| Formula | Symmetry | System | Method | Remark | Result |
|---|---|---|---|---|---|
| lithium- and zirconium-codoped wurtzite GaN, with 2.08% and 4.17% of cation sites occupied, respectively | - | stress-free, one quasi-random Ga45Zr2LiN48 cell | PBEsol | not checked against measurements | electromechanical coupling kt² 2.3 % |
| gaseous InH2(NH2)⁺ | - | doublet, cation of: amidodihydridoindium | ωB97X-D3(BJ) | - | Hirshfeld charge on the In atom 0.80 e; Hirshfeld charge on each lone H on the central In -0.06 e; Hirshfeld charge on the amido ligand 0.32 e; Hirshfeld spin population on the In atom 0.03; Hirshfeld spin population on each lone H on the central In 0; Hirshfeld spin population on the amido ligand 0.97 |
| h-BN | P63/mmc | Br on N's site | HSE06 | - | distance from the Br atom to its nearest neighbour, B (charge -2) 1.98 Å; displacement of the Br atom from the lattice site (charge -2) 1.87 Å |
| isolated Ir adatom on Ir(111) with 0.25 ML of Ge substituted into the surface layer | - | - | transition-state theory on PBEsol with r²SCAN+rVV10's prefactor | not checked against measurements; the adatom is metastable, as it's lower once it enters or rearranges the surface; the adatom is partly embedded, or the surface buckles under it; the added element's arrangement is assumed | rate per path of hopping in the easiest direction (25 °C) 12000 s⁻¹; rate per path of hopping in the easiest direction (100 °C) 610000 s⁻¹; rate per path of hopping in the easiest direction (250 °C) 5.5e+07 s⁻¹; rate per path of hopping in the easiest direction (400 °C) 6.6e+08 s⁻¹ |
| amorphous In-Zn oxide (In:Zn = 1:1) | - | O atom (bonded to 2 In and 2 Zn; 3.89 Å from the defect) at an O vacancy holding two H (charge 0; as two H on metals; the missing O was bonded to 4 In; nearest metals In at 2.1 Å, In at 2.2 Å, In at 2.2 Å, In at 2.3 Å and Zn at 3.5 Å) | HSE06 on r²SCAN geometries | such values missed their lab check; a learned potential made the glass | quadrupole coupling C_Q of ¹⁷O 1.93 MHz |
| second transition state in the aqueous cleavage of the Si-H bond of Si(OSiH3)(SiH3)2-H (a cluster model of silicon's native oxide) by OH⁻ | - | 3 further explicit waters, etchant at 1 mol/L, associative path; at this point: Si-H breaks and 2 H transfers | ωB97M-V/SMD//B3LYP-D4 | - | Si-H Wiberg bond order (bond to the leaving group) 0.15; intrinsic atomic orbital charge on the central Si 1.01 e; intrinsic atomic orbital charge on the leaving H -0.36 e |
| zinc- and hafnium-codoped wurtzite AlN, with 8.33% and 8.33% of cation sites occupied, respectively | - | (0001) film at 0% biaxial strain, one quasi-random Al40Zn4Hf4N48 cell, single domain | PBEsol | not checked against measurements | elastic constant C11 338 GPa; elastic constant C12 140 GPa; elastic constant C13 115 GPa; elastic constant C33 297 GPa; elastic constant C44 98 GPa |
| amorphous 5:1:3 indium-gallium-zinc oxide | - | O atom (bonded to 3 In and 1 Zn; 3.35 Å from the defect) at interstitial H (charge +1; as a hydroxyl; nearest metals In at 2.6 Å, Zn at 2.6 Å, In at 2.6 Å, In at 2.6 Å and In at 2.7 Å) | LAK on r²SCAN geometries | such values missed their lab check; a learned potential made the glass; the sign means little, as η is near 1 | quadrupole coupling C_Q of ¹⁷O -1.34 MHz |
| amorphous 3:1:1 indium-gallium-zinc oxide | - | In atom (neighbours O at 2.08, 2.09, 2.24 and 2.37 Å; nearest metal Ga at 3.11 Å; 1.89 Å from the defect) with the most spin in its sphere at an O vacancy (charge +1; the missing O was bonded to 3 In and 1 Ga; nearest metals In at 1.9 Å, Ga at 2.0 Å, In at 2.7 Å, In at 2.7 Å and In at 3.6 Å) | HSE06 on r²SCAN geometries | a learned potential made the glass; this form is never the stable one in HSE06 | net s spin on the atom (in its PAW sphere) 0.092 electrons; net p spin on the atom (in its PAW sphere) 0.068 electrons; net d spin on the atom (in its PAW sphere) 0.008 electrons |
| AlMe2Cl adsorbed on hydroxylated monoclinic ZrO2(-111), with 4.5 bridging OH per nm² | - | coverage 0.75 per nm², intact | RPA+rSE@PBEsol//r²SCAN+rVV10 | not checked against measurements; partly dissociated, with a bond stretched by over 18%; counts from the monomer, though the vapour can be largely dimers; a bond of the surface opens | adsorption energy (negative if bound) -2.63 eV |
| cubic RuSi | Pm-3m | free-standing wire, 0.57 nm across and running along [100],, 6 atoms per repeat, as Ru3Si3 | r2SCAN | - | mean change in bond length on relaxing from the ideal cut -3.9 %; largest distance between nuclei across the wire 4.2 Å |
| Mo2N | I41/amd | randomly placed C atoms on N sites, 3.1 per 100 lattice sites, or 9% of the N sites | LDA on PBEsol geometries | the perfect host distorts too; even the perfect host changes shape in PBEsol, so it may not keep this structure | density of states at the Fermi level 0.50 states/(eV atom) |
| isolated system of one neutral antimony atom and one neutral iodine atom | - | lowest electronic state found, relative to the separate atoms | scalar-relativistic Hartree-Fock | not checked against measurements | interaction energy (2.4 Å apart) -0.307 eV |
| gaseous BaI2 | - | name: barium diiodide | ωB97M-V//ωB97X-D3(BJ) | - | Ba 6s share of the extra electron's orbital in the relaxed anion 70 %; share of the extra electron's orbital in the relaxed anion that lies outside the free atoms' occupied shells 25 %; root-mean-square radius of the extra electron's orbital in the relaxed anion 3.1 Å |
| diamond-cubic Ge | Fd-3m | lattice vacancy (VGe), at the measured lattice, charge -3, spin 1/2, about C1 symmetry, nucleus: Ge with 3 Ge at 2.49 to 2.53 Å, with the most spin | DD-PBE0 on HSE06 geometries | probably depends on the cell's size; sensitive to the k-mesh | net spin on the atom (in its Voronoi cell) 0.140 electrons |
| reactant complex of the gas-phase ligand exchange Ti(N(CH3)2)2Cl2 + AlH3 → TiH(N(CH3)2)Cl2 + AlH2(N(CH3)2) | - | singlet | PW6B95-D3(BJ)//ωB97X-D3(BJ) | not checked against measurements | enthalpy at 298 K relative to the separated reactants -99.4 kJ/mol |